## V3Mo2Rh [P4/mmm, #123]
r2SCAN results
resistivity times mean free path, ρλ (along c): 17.00 10⁻¹⁶ Ω m²

## CsIrTe2 [P-3m1, #164]
HSE06 results
lowest optical phonon at the zone centre (negative if imaginary): 49.56 cm⁻¹

## VSe2 [P63/mmc, #194], in the VS2 lattice
r2SCAN+D3(BJ)+SOC results
net magnetic moment: 0.31 μB per atom

## Ag2CdSnTe4 [I-42m, #121]
PBEsol results
shear modulus (Hill average): 13.39 GPa
Young's modulus (Hill average): 36.53 GPa
elastic constant C11: 55.41 GPa
elastic constant C12: 39.28 GPa
elastic constant C13: 39.31 GPa
elastic constant C33: 54.99 GPa

## FeIr5 [Cmmm, #65], ε_[100] = -1.2%, uniaxial
HSE06 results
density of states within about 0.4 eV of the Fermi level: 0.625 states/eV per atom
largest spin moment on one atom: 3.663 μB
energy relative to the unstrained cell: 2.448 meV/atom
uniaxial stress, positive in tension: -4.484 GPa

## YCu3Ga2 [Cmmm, #65]
HSE06 results
density of states within about 0.2 eV of the Fermi level: 0.313 states/eV per atom

## Na2Li2CaP2 [R-3m, #166], in the Na2Li2SrP2 lattice
DD-RSH-CAM+SOC results
computed band gap: 1.85 eV

## ScBr2I [C2/m, #12]
HSE06 results
computed band gap: 0.63 eV

## FePdRhGe [F-43m, #216]
HISS results
remark: doubtful: the run may have ended in a false, metastable or unconverged electronic or spin state; without LO-TO splitting
highest zone-center phonon frequency: 234 cm⁻¹

## RaTiO3 [Pm-3m, #221], in the RaHfO3 lattice
PBEsol results
remark: without LO-TO splitting
highest zone-center phonon frequency: 399 cm⁻¹

## ZnO [F-43m, #216], ε_[110] = -1.6%, uniaxial
HSE06 results
lowest optical phonon at the zone centre (negative if imaginary): 387.0 cm⁻¹

## TiNi4Ga [F-43m, #216]
r2SCAN results
density of states within about 0.2 eV of the Fermi level: 0.808 states/eV per atom
Drude plasma energy (mean over directions): 3.090 eV
resistivity times mean free path, ρλ (mean over directions): 14.21 10⁻¹⁶ Ω m²